r2SCAN+rVV10 predicts that acetylacetone (enol) adsorbed on Ru(0001), with a full layer of H in fcc hollows (non-dissociative adsorption, θ = 0.99 nm⁻²) has a shortest adsorbate-surface H(ads)···Ru(surf) contact (non-bonded) of 3.14 Å.